Simulation summary

HSE06 predicts that MgZn4Te2Se3 [P1] has a calculated band gap of 2.39 eV.

r²SCAN gives orthorhombic cobalt monosilicide [Immm, orthorhombic] a longest Si–neighbour distance in the first coordination sphere of 2.467 Å.

r²SCAN predicts that Sr2CaO3 [P-3m1] (-1% biaxial strain in the (0001) plane) has a lowest Γ-point phonon frequency excluding acoustic modes (imaginary reported as negative) of 102.3 1/cm, a mean κ$_{lat}$ (T = 300 K) of 9.601 W/m·K, a lattice thermal conductivity perpendicular to the c axis at 300 K of 9.737 W/m·K, a κ$_{ph}$ ∥ c at 300 K of 9.327 W/m·K and a direction-averaged lattice contribution to the thermal conductivity at 300 K with every element isotopically pure of 9.644 W/m·K.

r²SCAN gives triclinic CuBiW$_2$O$_8$ [P1, triclinic] (+1% isotropic strain within the (001) plane) a static dielectric constant ε$_0$ of 45.5.

LAK predicts that zinc-blende gallium(III) nitride [F$\bar{4}$3m, cubic] (biaxially strained by +3% in the (110) plane, cell otherwise fixed) has an elastic strain energy of 27.29 meV atom⁻¹ and an avg. in-plane stress (+ = tension) of 12.40 GPa.

optPBE-vdW predicts that hexagonal MgYZn$_4$ [P6/mmm, hexagonal] has a formation energy of -0.32 eV/atom.

TM predicts that Pt7Ag [Fm-3m] has a formation energy of -0.01 eV/atom.

HSE06+D3 predicts that hexagonal boron iodide [P6$_3$/m, hexagonal] (pressurized to 8 GPa) has a calculated band gap of 2.54 eV.

HSE06 gives tetragonal Sr$_2$Au$_2$SSeF$_2$ [P4mm, tetragonal] a calculated band gap of 1.33 eV.

rev-vdW-DF2 gives K2GeClBr3 [Immm] a calculated band gap of 1.28 eV.

PBE0 gives AlIn3P3Sb [Pm] (-1.2% uniaxial strain along [100]) a calculated E$_g$^dir of 1.598 eV.

HSE06 gives triclinic AlGa$_3$Se$_6$ [P1, triclinic] a calculated E$_g$^dir of 2.097 eV.

r²SCAN gives orthorhombic Nb$_5$Cr [Cmmm, orthorhombic] (biaxially strained by -3.6% in the (010) plane, cell otherwise fixed) an elastic strain energy of 55.95 meV atom⁻¹ and an avg. in-plane stress (+ = tension) of -15.67 GPa.

PET-OMAD-S (machine-learned potential) gives rhombohedral ZnHg$_3$S$_3$Se [R3m, rhombohedral] a lowest Γ-point phonon frequency excluding acoustic modes (imaginary reported as negative) of 16.67 1/cm.

PBEsol gives rhombohedral MnCoF$_6$ [R$\bar{3}$, rhombohedral] (remark: not the ground state) a bulk elastic modulus of 30 GPa.

HSE06 predicts that monoclinic Au$_2$Al$_2$SSe$_3$ [C2, monoclinic] has a calculated band gap of 2.72 eV.